First-principles data

crystal  space group  system  method  dissociative adsorption barrier of gas-phase NH3 (RPBE) [eV]  activation barrier E_a for NH3(ads) dissociation calculated with the RPBE functional [eV]  RPBE transition-state energy for NH3 dissociation [eV]  RPBE E_ads(NH3, molecular) [eV]  DFT-RPBE energy of side-by-side NH3 dissociation products [eV]
NaLi2  P63/mmc  (10-10) surface  RPBE  0.71  1.29  0.71  -0.58  -1.17
ZrCuSi  Pnma  (210) slab  RPBE  0.17  1.13  0.17  -0.96  -0.47